Calculated properties

formula & space group & method & result & experiment \\
\hline
Ba2ThTaO6 & I4/m & r²SCAN & density 8.09 g/cm3; cohesive energy 6.82 eV atom⁻¹; D(E$_F$) 0.34 per eV per atom & - \\
Y$_3$Co$_2$Al$_3$H & Amm2 & r2SCAN+rVV10 & density 4.72 g/cm3; energy above the lowest-energy combination of other phases 168 meV/atom; cohesive energy 4.39 eV atom⁻¹; D(E$_F$) 0.53 per eV per atom & - \\
2H-tungsten disulfide & - & vdW-DF3-opt2 & density 7.67 g/cm3; energy above the lowest-energy combination of other phases -904 meV/atom & density = 7.6 g/cm³ \\
CsPb26HSe26 & Fm-3m & r²SCAN & density 7.86 g/cm3; energy above the lowest-energy combination of other phases 29 meV/atom; cohesive energy 3.28 eV atom⁻¹ & - \\
Ac$_3$AlO$_6$ & P2$_1$/c & r²SCAN & density 8.74 g/cm3; energy above the lowest-energy combination of other phases 210 meV/atom; cohesive energy 6.51 eV atom⁻¹ & - \\
NaY$_2$S$_3$ & P$\bar{3}$m1 & PBEsol & density 3.84 g/cm3; D(E$_F$) 0.22 per eV per atom & - \\
Ni$_2$In$_3$ & P$\bar{3}$m1 & r²SCAN & density 8.72 g/cm3; energy above the lowest-energy combination of other phases -19 meV/atom; cohesive energy 3.51 eV atom⁻¹; D(E$_F$) 0.31 per eV per atom & - \\
Bi14SnTcAs8S12 & P3m1 & r²SCAN & density 7.09 g/cm3; energy above the lowest-energy combination of other phases 103 meV/atom; cohesive energy 2.95 eV atom⁻¹ & - \\
Ge3Si2 & P41212 & r2SCAN+rVV10 & density 4.17 g/cm3; energy above the lowest-energy combination of other phases 44 meV/atom; cohesive energy 4.32 eV atom⁻¹ & - \\
Mn$_4$Sb$_2$O$_9$ & Pbcn & r2SCAN+U & density 5.63 g/cm3; energy above the lowest-energy combination of other phases 27 meV/atom & - \\
KLa$_3$PdPtTe$_3$ & P$\bar{3}$m1 & r2SCAN+rVV10 & density 6.58 g/cm3; energy above the lowest-energy combination of other phases 54 meV/atom; cohesive energy 4.99 eV atom⁻¹; D(E$_F$) 0.34 per eV per atom & - \\
Nd3Ni4As4 & Immm & r²SCAN & density 8.04 g/cm3; energy above the lowest-energy combination of other phases 33 meV/atom; D(E$_F$) 0.39 per eV per atom & - \\
La$_6$W$_7$O$_{30}$ & R$\bar{3}$ & r2SCAN+U & density 7.63 g/cm3; energy above the lowest-energy combination of other phases 3 meV/atom & - \\
B20 PtGa & - & r²SCAN & density 14.77 g/cm3; energy above the lowest-energy combination of other phases 32 meV/atom; cohesive energy 4.94 eV atom⁻¹; D(E$_F$) 0.21 per eV per atom & - \\
LiNb$_5$O$_8$ & P2$_1$/c & r²SCAN & density 5.31 g/cm3; energy above the lowest-energy combination of other phases 124 meV/atom; cohesive energy 6.50 eV atom⁻¹ & - \\
Na$_2$CdSiSe$_4$ & Pmn2$_1$ & r²SCAN & density 3.69 g/cm3; cohesive energy 3.16 eV atom⁻¹ & - \\